crystal & space group & functional & result \\
\hline
Al$_5$W & P6$_3$22, no. 182 & r²SCAN & average self-force constant of W 237 N/m; average self-force constant of Al 136 N/m \\
CuAu-ordered Ga$_{0.5}$Al$_{0.5}$As & - & r²SCAN & average self-force constant of Ga 149 N/m; average self-force constant of Al 164 N/m; average self-force constant of As 179 N/m \\